Simulation summary

- reaction Si(CH3)2(N(C(CH3)(NCH(CH3)2))(CH(CH3)2))* → Si(CH3)(N(C(CH3)(NCH(CH3)2))(CH(CH3)2))* + CH3* on Co(0001): r2SCAN+rVV10//rev-vdW-DF2 (remark: the same calculation in rev-vdW-DF2 missed its lab check; its magnetic state may differ from rev-vdW-DF2's) activation barrier from the adsorbed reactant 0.96 eV
- SiHCl3 adsorbed on Ge(100)-(2×1), with one OH and one H on each dimer, and every OH on the same side of the row, coverage 0.78 per nm², reacted: split into SiOHCl3 (with OH from the surface, unbound) and H (on Ge), 1 Si-H bond opened: ωB97M-V//r2SCAN+rVV10 (remark: not checked against measurements; other products may be lower) reactive adsorption energy from the gas (negative if exothermic) -1.70 eV